| formula | symmetry | case | theory | remark | result | measured |
|---|---|---|---|---|---|---|
| Sn$_{2}$Si$_{4}$C$_{3}$Ge$_{3}$ | No. 8 | - | SCAN | - | density of states within about 0.4 eV of the Fermi level 0.138 states/eV per atom | - |
| K$_{4}$As$_{3}$ | No. 63 | - | PBE+D3(BJ) | - | density of states within about 0.4 eV of the Fermi level 0.278 states/eV per atom | - |
| MgFe2O4 | Fd-3m | - | LDA | not the ground state | density of states within about 0.4 eV of the Fermi level 0.485 states/eV per atom; spin polarisation near the Fermi level 1.89 %; largest spin moment on one atom 4.080 μB | ordered moment = 3.89 μB (spinel, for Fe, Fe3+ on tetrahedral A site, 14 mol% Mg on A sites, neutron diffraction) |
| Pt$_{4}$GeSi$_{3}$ | No. 36 | under biaxial strain of +1% in the (001) plane | PBEsol | - | density of states within about 0.4 eV of the Fermi level 0.265 states/eV per atom; energy relative to the unstrained cell 2.556 meV/atom; mean in-plane stress, positive in tension 2.736 GPa | - |